Crystal  Case  Theory  Remark  (+1/0) charge transition level above the a-InGa$_{3}$Zn$_{2}$O$_{8}$ VBM [eV]
an O vacancy with added S near the interface of amorphous Al2O3 on amorphous InGa3Zn2O8  0.7 Å into the amorphous Al2O3 from interface 1  TASK  one site in one model; a metastable level in HSE06; the glass itself may hold the carrier; includes a wider rearrangement of the stack; the same calculation in HSE06 missed its lab check  0.30